{"formula": "N2O on Ru(0001) with 9.8 preadsorbed CO per nm²", "case": "simulation cell of 1.02 nm² in the surface plane", "xc": "rev-vdW-DF2", "shortest N-Ru distance (adsorbate N, surface Ru) [angstrom]": 2.10, "nitrogen–nitrogen bond length in the adsorbate [angstrom]": 1.14, "d(N–O) in the adsorbate [angstrom]": 1.18}